Simulation summary

HSE06 run on normally bonded Si-Si pair close to the interface in SiO2-on-Si(001) model 2, 1.9 Å into the Si from interface 1, at a site bonded to 2 O + 2 Si (remark: one site in one model) finished: shortest distance across the site, Si-Si (charge state 0) = 2.44 Å
r2SCAN+rVV10 run on α-cristobalite SiO2(101) surface with 4.9 single silanol groups per nm², loss peak (mostly the O-H stretch of hydrogen-bonded OH bonded to La and Si; the higher in wavenumber of 2 such) in the infrared difference spectrum (after less before, reacting groups only, field normal to the surface, 20 cm-1 line width) of the step La-O-H* + Hf(NMe2)4 → La-O-Hf(NMe2)3* + HNMe2 (earlier: LaCp3 binds at O-H and loses Cp as CpH, then H2O replaces the grafted group's Cp with OH, releasing CpH (twice)), simulation cell of 1.6 nm² (remark: such values missed their lab check in r2SCAN+rVV10; other bonds also changed, which the equation doesn't show; the product may have lower forms) finished: vibrational frequency in the harmonic approximation = 3297 cm-1
PBEsol on HSE06 geometries run on wurtzite gallium nitride, Mn_Ga–Li_i, charge 0, spin 5/2, about Cs symmetry, nucleus: N with 1 Li at 1.94 Å, 3 Ga at 1.94 to 1.95 Å and 1 Mn at 2.15 Å, 2.15 Å from the atom with the most spin finished: isotropic ¹⁴N hfcc = 3.08 MHz, ¹⁴N dipolar HFCC A_dip (A∥ = A_iso + 2A_dip) = 0.44 MHz, CQ(¹⁴N) = -1.17 MHz, Voronoi spin population of the atom = 0.081 electrons
PBEsol on HSE06 geometries run on m-zirconia, F_O–Mg_Zr, charge 0, spin 1/2, on the O site with 3 Zr at a mean 2.09 Å, about C1 symmetry, nucleus: Zr with 7 O at 2.03 to 2.26 Å, 2.2 Å from the atom with the most spin (remark: this charge is never the stable one; the isotropic part lacks core polarization) finished: ⁹¹Zr anisotropic hyperfine coupling constant b (A∥ = a + 2b) = 0.40 MHz
r2SCAN on HSE06 geometries run on 4H-silicon carbide, Zn_Si, 4H polytype, charge -1, spin 1/2, on the hexagonal site of Si, about Cs symmetry, nucleus: C with 4 Si at 1.88 to 1.90 Å, 6.32 Å from the atom with the most spin, mean of 2 alike finished: Voronoi spin population of the atom = 0.025 electrons
DD-PBE0 on HSE06 geometries run on corundum (alumina), Co_Al, charge -1, spin 3/2, about C3 symmetry, nucleus: Co with 6 O at 1.97 to 2.14 Å, part of the defect and with the most spin finished: Voronoi spin population of the atom = 2.737 electrons
RPBE run on single Nb atom adsorbed at the B step edge (triangular microfacet) of Cu(111) (remark: the same calculation in r2SCAN+rVV10 missed its lab check on barriers; the adatom is metastable, as it's lower once it enters or rearranges the surface; the saddle is unconfirmed; functionals disagree on its spin) finished: terrace hopping barrier, upper terrace = 0.039 eV, Ehrlich–Schwoebel barrier for hopping (step-descent saddle energy minus terrace saddle energy) = 0.767 eV, ΔEES for the exchange mechanism, ETS(descent) − ETS(terrace) = -0.030 eV
BEEF-vdW on rev-vdW-DF2 geometries run on Si(110) with every atop Si site capped by one H atom, ordered monolayer of the alkene C10H20 (Si-H* + R-CH=CH2 → Si-CH2CH2R*, R = octyl), molecules packed at 3.19 per nm², 2 to a cell (remark: this kind of calculation missed its lab check; such changes were mostly too negative) finished: coating-induced work function change Δφ from the vacuum level shift under flat-band conditions = -0.53 eV
LAK with a full core hole on r2SCAN geometries run on In-Ga-Zn oxide (amorphous, 1:4:1 metal atomic ratio), O atom (neighbours Ga at 1.85 Å (which has 3 O), Zn at 1.95 Å (4 O), In at 2.06 Å (6 O); 3.23 Å from the defect) at an O vacancy (charge 0; the missing O was bonded to 3 Ga; nearest metals Ga at 1.4 Å, Ga at 1.6 Å, Ga at 2.1 Å, Ga at 2.8 Å and Ga at 3.4 Å), broadened by 1 eV, energy scale aligned to the experimental peak of ZnO (remark: such values missed their lab check; a learned potential made the glass) finished: X-ray absorption onset E_onset at the O K edge (0.25 Mb criterion) = 531.75 eV, O K-edge absorption centroid position in the 528–548 eV window = 538.84 eV, location of the 1st of 3 maxima in the O K-edge absorption cross-section = 535.8 eV, position of the 2nd of 3 oxygen K-edge absorption peaks = 539.1 eV, position of the 3rd of 3 oxygen K-edge X-ray absorption peaks = 544.5 eV
r2SCAN+rVV10//rev-vdW-DF2 run on the reaction SiCl* → Cl* + Si* on Ni-terminated δ-Ni2Si(100) (axes b < a < c) precovered with 3.8 SiCl per nm², 1.05 nm² cell (remark: not checked against measurements) finished: ΔE of reaction with adsorbates at infinite separation = 0.22 eV
r2SCAN+rVV10 run on wurtzite (B4) ZnO with a bare (10-10) surface, surface Zn atom (bonded to 3 O, and to O of the adsorbate; level with the adsorbate-free surface's top heavy atom; one of 4 alike) beside the adsorbed product of the step Ti(OiPr)4 → Ti(OiPr)3* + OiPr*, surface coverage 0.75 nm⁻² (remark: the product may have lower forms) finished: shortest Zn–O bond = 1.87 Å, length of the longest zinc–oxygen bond = 2.01 Å, Zn–O bond length to the adsorbate = 2.07 Å
binary-encounter-Bethe (BEB) theory on G0W0 levels//ωB97X-D3(BJ) run on gaseous InMe2(NH2), name: amidodimethylindium (remark: not checked against measurements) finished: Maxwell-averaged electron ionisation rate coefficient ⟨σv⟩ at Te = 2 eV = 4.8e-16 m³/s, Maxwell-averaged electron ionisation rate coefficient ⟨σv⟩ at Te = 3 eV = 3.5e-15 m³/s, Maxwell-averaged electron ionisation rate coefficient ⟨σv⟩ at Te = 5 eV = 2.1e-14 m³/s, Maxwell-averaged electron ionisation rate coefficient ⟨σv⟩ at Te = 10 eV = 1e-13 m³/s
DD-r2SCAN run on alpha-quartz GeO2 (P3121), Mg on Ge's site, net spin 1 μB at charge +1 and 0 μB at charge 0 (remark: it has rearranged away from the named sites; the same atoms are lower as another defect; such values missed their lab check) finished: photon energy of vertical emission on electron capture at charge +1, if radiative = 3.33 eV, vertical photoionisation energy for electron release from charge state 0 = 6.34 eV, photon energy of vertical emission on hole capture at charge 0, if radiative = 1.48 eV, optical ionization energy (vertical) for hole detrapping from charge +1 = 4.50 eV
ωB97X-D3(BJ) run on gaseous Sc(CH3O)(MeCp)2 finished: dipole moment μ = 0.63 D
r2SCAN+rVV10//rev-vdW-DF2 run on reaction H2* → 2 H* on Al-terminated θ-CuAl2(001) precovered with 4.8 N(CH3)2 per nm², A = 1.46 nm² (remark: not checked against measurements; the surface itself rearranges; the search may have missed a lower arrangement of the layer) finished: ΔE of reaction with adsorbates at infinite separation = -0.03 eV
RPBE//rev-vdW-DF2 run on reaction Co(EtCp)2* → Co(cyclo[C(CHCH3)CHCHCHCH])(EtCp)* + H* on Si-terminated CoSi2(111) precovered with 4.7 I per nm², A = 1.49 nm² finished: transition-state energy relative to the gas-phase reactant = 1.42 eV, transition-state energy relative to that on the clean surface, both referenced to the gas phase = 0.40 eV